Calculated properties

crystal	symmetry	system	theory	result
rhombohedral Y<sub>6</sub>SbO<sub>12</sub>	R-3	-	DFT-PBEsol	average volume per atom 13.4 Å3/atom
rhombohedral In<sub>4</sub>AlN<sub>5</sub>	R3m	ε_[1-100] = -4.5%, uniaxial	DFT-r2SCAN	calculated band-gap energy 0.15 eV
hexagonal LuAgSn	P6<sub>3</sub>mc	-	MACE-MPA-0 (machine-learned potential)	enthalpy of formation -0.53 eV atom⁻¹
rhombohedral NaSr<sub>2</sub>O<sub>6</sub>I	R-3	-	DFT-PBEsol	ε<sub>s</sub> 13.3